Ru solute atom in the Σ9 (221)/[1-10] symmetric tilt GB of face-centred cubic Rh, most compressed Rh substitutional site, solute coverage 1/0.87 nm⁻² | r²SCAN (remark: this method missed its lab check) | solute segregation energy, referenced to a substitutional site in bulk Rh (negative values favour segregation) 0.02 eV